Task: estimate the LDA result for Sn2SiC in P-6m2, hexagonal (remark: doubtful: it relaxed to a cell whose proportions differ from the given one's by over 8%).
Answer: average volume per atom 23 Å³/atom